First-principles data

Q: What does optPBE-vdW give for Pb1 W3 [Pm-3n]?
A: The E_form is 0.85 eV per atom.

Q: What does SCAN+rVV10 give for chalcopyrite zinc tin arsenide (remark: doubtful: it includes the strain energy of another functional's geometry)?
A: The E_form is -0.18 eV per atom.
Measurements on it find a formation enthalpy of -58.6 kJ/mol.